Simulation summary

With SCAN+rVV10, we obtain for TiGeO<sub>4</sub> (Cmmm) (under 10 GPa) a volume of 9.5 Å³ per atom. Calculations on CsMg<sub>4</sub>P<sub>2</sub>As (P4/mmm) with LDA (VWN) yield a calculated smallest direct gap of 1.369 eV.